* uncovered Cu(110) substrate, recoil ejection of Cu from the surface, kick 25° from the outward normal at a random open azimuth to the Cu atom, which has 7 Cu-Cu bonds to the surface and is outermost, 0.72 nm² cell at 0 K, one trajectory after a recoil of 6.516 eV: r²SCAN molecular dynamics kinetic energy of the Cu along the normal (at 13.26 fs) 4.93 eV, kinetic energy of the Cu along the normal (at 26.16 fs) 4.23 eV, kinetic energy of the Cu along the normal (at 42.32 fs) 3.30 eV, kinetic energy of the Cu along the normal (at 57.3 fs) 2.57 eV, kinetic energy of the Cu along the normal (at 78.98 fs) 1.78 eV, kinetic energy of the Cu along the normal (at 102.49 fs) 1.17 eV